Crystal & Case & Method & Remark & Result \\
\hline
a-SiO$_{2}$ (4.1 OH/nm²) & full inhibitor layer of 1,2-ethanedithiol (bound by ethanedithiol → C2H5S2* + H*, opening a bond of the surface), lateral cell area 1.45 nm², 3.4 molecules per square nanometre & r2SCAN+rVV10 & one patch of a glass that a learned potential made; sensitive to the site; the slab has a lower form; this layer may not form & highest occupied Kohn-Sham eigenvalue of the slab, measured from the vacuum level -5.95 eV; slab CBM vs. vacuum -2.16 eV \\
H adsorbed on clean Si(111)-2×2 (adatom and rest-atom structure), 10.4 atoms/nm² & 1.53 nm² surface cell & r2SCAN+rVV10 & a rebuilt layer, which a real surface needn't reach; this method missed its lab check on level shifts & VBM position of the slab on the absolute vacuum scale -4.91 eV; LUMO level of the slab relative to vacuum -3.63 eV \\